DFT results

ordered GaSe0.5S0.5 (space group P63mc, no. 186) (-1% biaxial strain in the (0001) plane) was studied in BLYP+D3(BJ), where its hole mass (harmonic mean over directions) equals 0.256 m_e, its energy relative to the unstrained cell equals 1.570 meV/atom and its mean in-plane stress, positive in tension equals -1.113 GPa.
Within vdW-DF-C09, CuTaO3 (space group R-3c) (remark: doubtful) is found to have a hole mass (harmonic mean over directions) of 2.446 m_e.
Within GGA-PBE, cesium scandium molybdate (CsScMo2O8) (space group P-3m1, no. 164) (remark: doubtful) is found to have a hole mass (harmonic mean over directions) of 3.441 m_e.
BaSr2Ti3O9 (space group Cmmm) was studied in GGA-PBE (remark: doubtful), where its hole mass (harmonic mean over directions) equals 1.153 m_e.
Within r²SCAN, the cesium gold telluride Cs3AuTe (space group P63/mmc, no. 194) is found to have a hole mass (harmonic mean over directions) of 2.921 m_e.
ordered In0.5Al0.5BP2 (space group Amm2, no. 38) (-1% uniaxial strain along [001]) was studied in AM05, where its hole mass (harmonic mean over directions) equals 0.263 m_e.
Within SCAN, Zn2Ge2AsP3 (space group C2) (at 1.5 GPa) is found to have a hole mass (harmonic mean over directions) of 0.209 m_e.
RbClF2 (space group R-3m, no. 166) was studied in GGA-PBEsol, where its hole mass (harmonic mean over directions) equals 2.688 m_e.
Within LDA, ordered PbTi0.5Zr0.5O3 (space group P4/mmm, no. 123) (at 4.5 GPa) is found to have a hole mass (harmonic mean over directions) of 0.421 m_e.
Within GGA-PBE, the lanthanum bismuth aluminum oxide LaBiAl2O6 (space group R32, no. 155) is found to have a hole mass (harmonic mean over directions) of 1.849 m_e.
Within LDA, MgHf2O5 (space group Cmcm) (at 7.5 GPa) (remark: doubtful) is found to have a hole mass (harmonic mean over directions) of 0.999 m_e.
ordered W0.5Mo0.5S0.5Se1.5 (space group P3m1, no. 156) (-3% biaxial strain in the (0001) plane) was studied in vdW-DF-C09, where its hole mass (harmonic mean over directions) equals 1.300 m_e.
KNbO2S (space group P4mm, no. 99) was studied in rSCAN (remark: doubtful), where its hole mass (harmonic mean over directions) equals 1.357 m_e.
Within GGA-PBEsol, HfNiSi (space group F-43m) (+3% biaxial strain in the (001) plane, other dimensions held) is found to have a hole mass (harmonic mean over directions) of 0.580 m_e, an energy relative to the unstrained cell of 31.80 meV/atom and a mean in-plane stress, positive in tension of 10.26 GPa.
Within GGA-PBEsol, the calcium cadmium fluoride CaCdF4 (space group Cmmm, no. 65) (remark: doubtful) is found to have a hole mass (harmonic mean over directions) of 2.336 m_e.
Within rVV10, GeSb2S2Te2 (space group R3m) (+1% biaxial strain in the (0001) plane) is found to have a hole mass (harmonic mean over directions) of 0.456 m_e, an energy relative to the unstrained cell of 1.413 meV/atom and a mean in-plane stress, positive in tension of 0.793 GPa.
ordered Ba0.5Sr0.5TiO3 (space group P4/mmm, no. 123) (+0.5% uniaxial strain along [001]) was studied in r²SCAN+D3(BJ) (remark: doubtful), where its hole mass (harmonic mean over directions) equals 1.202 m_e.
Ba8NBi4F (space group C2/m) was studied in AM05 (remark: doubtful), where its hole mass (harmonic mean over directions) equals 0.550 m_e.
A sheet of Sb2Se2Te (-1.6% biaxial strain in its plane) was studied in PBE+D3(BJ), where its hole mass (harmonic mean over directions) equals 0.227 m_e.
Within WC, a sheet of titanium dibromide (TiBr2) (on the lattice of ZrBr2) (remark: doubtful: the gap is so narrow that the bands may be inverted) is found to have a hole mass (harmonic mean over directions) of 2.712 m_e.
Within r²SCAN+D3(BJ), In4Se3S (space group P3m1) is found to have a hole mass (harmonic mean over directions) of 0.253 m_e.
Within TPSS, the barium titanium lead oxide Ba2TiPbO6 (space group Amm2, no. 38) (-1.5% biaxial strain in the (001) plane) (remark: doubtful) is found to have a hole mass (harmonic mean over directions) of 0.956 m_e.
Si8CGe7 (space group C2) (-0.75% biaxial strain in the (001) plane) was studied in LDA, where its hole mass (harmonic mean over directions) equals 0.224 m_e.
Within LDA, ordered CsGeCl1.5Br1.5 (space group Cm, no. 8) (+2.4% biaxial strain in the (001) plane) is found to have a hole mass (harmonic mean over directions) of 0.060 m_e, an energy relative to the unstrained cell of 5.650 meV/atom and a mean in-plane stress, positive in tension of 1.270 GPa.
Within AM05, MgPb2TeO6 (space group Fm-3m, no. 225) (remark: doubtful) is found to have a hole mass (harmonic mean over directions) of 1.512 m_e.
Experiment gives unstrained SiC (3C, F-43m) a hole mass of 0.45 m_e. Within PW91, 3C-silicon carbide (-0.75% uniaxial strain along [110]) is found to have a hole mass (harmonic mean over directions) of 0.502 m_e.
Measurements on InP (F-43m) find a hole mass of 0.4 m_e (298 K). zinc-blende InP (space group F-43m) was studied in GGA-PBEsol, where its hole mass (harmonic mean over directions) equals 0.112 m_e.
Within PBE+D3(BJ), cristobalite-type boron phosphate (+0.5% uniaxial strain along [100]) (remark: doubtful) is found to have a hole mass (harmonic mean over directions) of 2.259 m_e.
ordered In0.5Sc0.25Al0.25N (space group Cm, no. 8) was studied in GGA-PBE, where its hole mass (harmonic mean over directions) equals 1.405 m_e, its shear modulus (Hill average) equals 59.50 GPa, its Young's modulus (Hill average) equals 156.3 GPa, its Poisson's ratio (Hill average) equals 0.314 and its longitudinal speed of sound in a polycrystal equals 6.483 km/s.
Within GGA-PBEsol, Li2SiO3 (space group Cmc21) is found to have a hole mass (harmonic mean over directions) of 2.359 m_e.
ordered W0.25Mo0.75S2 (space group Pmm2, no. 25) was studied in rev-vdW-DF2, where its hole mass (harmonic mean over directions) equals 0.675 m_e.
Within r²SCAN, Th2N2BrCl (space group P21/m) (+3% biaxial strain in the (001) plane) (remark: doubtful) is found to have a hole mass (harmonic mean over directions) of 1.144 m_e.